Within r2SCAN+rVV10, AlMe2Cl on clean ZrN(100) (coverage 0.73 per nm², intact) is found to have a net Bader charge on the adsorbate of -0.05 e and a work function change on adsorption of 0.32 eV.
Within HSE06, a missing gallium atom adjacent to a missing phosphorus atom in GaP (charge +1, spin 1/2, about Cs symmetry, nucleus: Ga with 4 P at 2.34 to 2.41 Å, 5.77 Å from the atom with the most spin, mean of 2 alike) (remark: the isotropic part lacks core polarization) is found to have an isotropic ⁶⁹Ga hyperfine coupling a of 40.3 MHz and an axial ⁶⁹Ga hyperfine coupling b (A∥ = a + 2b) of 5.05 MHz.
Within ωB97M-V//ωB97X-D3(BJ), gaseous NbF⁻ (quartet, anion of: niobium monofluoride) (remark: a ground state's spin is unsure) is found to have an electronic energy of the sextet relative to the quartet of 0.30 eV.
Within r²SCAN, the Σ31 (651)[-111] symmetric tilt grain boundary in bcc Ta (remark: may depend on the cell's size) is found to have a shortest Ta-Ta distance of 2.61 Å.